{"compound": "orthorhombic YMn₄Si₂ (yttrium manganese silicide)", "space_group": "Cmmm, #65", "method": "optB88-vdW", "average DOS within approximately ±0.2 eV of the Fermi level [states/eV per atom]": 0.651}
{"compound": "rhombohedral Ta-W-Mo compound TaW₂Mo₂ (0001)", "space_group": "R3̄m, #166", "system": "d_slab = 13.7 Å", "method": "HSE03", "work function [eV]": 4.1}
{"compound": "monoclinic Sr₂CuP₂O₈", "space_group": "C2/m, #12", "system": "neutral P monovacancy, supercell size: 26 atoms, reference: pure elements", "method": "PBEsol", "remark": "not the ground state; doubtful", "defect formation enthalpy ΔH_f [eV]": 11.8}
{"compound": "tetragonal Nb₄NiAs (niobium nickel arsenide)", "space_group": "P4/mcc, #124", "system": "(101) facet, d_slab = 3.9 Å", "method": "HSE06", "average DOS within approximately ±0.2 eV of the Fermi level [states/eV per atom]": 0.607}
{"compound": "monoclinic In₄AsSb₃", "space_group": "C2/m, #12", "method": "r²SCAN+D3(BJ)-ATM", "average DOS within approximately ±0.2 eV of the Fermi level [states/eV per atom]": 0.560}
{"compound": "RuCo2CuAl4", "space_group": "R-3m", "system": "neutral Al vacancy (next to 4 Co, 3 Cu and 1 Ru), 32-atom cell, from the pure elements", "method": "optB86b-vdW", "remark": "doubtful: it includes the strain energy of another functional's geometry", "defect formation enthalpy ΔH_f [eV]": 2.5}
{"compound": "cubic Mn₄Fe₇RhSi₄ (manganese iron rhodium silicide)", "space_group": "P4̄3m, #215", "method": "PBEsol", "remark": "doubtful: the cell and its end members may not have kept one structure", "ΔH_mix relative to MnFe₂Si (Fm3̄m) and MnRh₂Si (Fm3̄m) [meV per atom]": 17.66}
{"compound": "SrPtCuAs2", "space_group": "P4/nmm", "system": "neutral As interstitial, 30-atom cell, from the pure elements", "method": "LDA", "remark": "doubtful: it includes the strain energy of another functional's geometry", "defect formation enthalpy ΔH_f [eV]": 1.4}
{"compound": "Ti5Co6Cu", "space_group": "Immm", "system": "(001) surface, 18.1 Å film", "method": "EAM (force field)", "specific surface energy [J/m²]": 1.8}
{"compound": "hexagonal V-Cu compound VCu₂ (101̄1)", "space_group": "P6/mmm, #191", "system": "d_slab = 10.0 Å", "method": "LDA", "average DOS within approximately ±0.2 eV of the Fermi level [states/eV per atom]": 0.575}
{"compound": "tetragonal Zr-Mo-In compound Zr₄MoIn₃", "space_group": "P4/mmm, #123", "system": "neutral interstitial Mo, supercell size: 32 atoms, reference: pure elements", "method": "HSE06", "remark": "doubtful: it includes the strain energy of another functional's geometry", "defect formation enthalpy ΔH_f [eV]": 2.7}
{"compound": "monoclinic Ba₂Ir₂BGe₂ (010)", "space_group": "C2/m, #12", "system": "d_slab = 8.6 Å", "method": "PBEsol", "specific surface energy [J/m²]": 1.2}
{"compound": "monoclinic Sn₂SiS₄", "space_group": "Cm, #8", "method": "HSE06", "volume [Å³ per atom]": 31}
{"compound": "AlBiO4", "space_group": "Cmmm", "system": "neutral Al vacancy, 24-atom cell, from the pure elements", "method": "MACE-MPA-0 (machine-learned potential)", "defect formation enthalpy ΔH_f [eV]": 11.6}
{"compound": "tetragonal Zr-Co-Ag compound Zr₃Co₂Ag", "space_group": "P4/mmm, #123", "method": "r²SCAN", "a [angstrom]": 3.151, "ρ [g/cm3]": 8.025, "mean nearest-neighbour (NN) spacing [angstrom]": 2.776, "Ag–neighbour distance averaged over the 12 closest atoms [angstrom]": 3.073}
{"compound": "tetragonal Nb-Pt-Pd compound Nb₂PtPd₉", "space_group": "P4/mmm, #123", "system": "neutral Pd monovacancy (site 3 of 4), 24 atoms per supercell", "method": "r²SCAN", "average outward displacement of the defect's nearest neighbors [angstrom]": -0.043, "largest atomic shift in the host crystal [angstrom]": 0.072}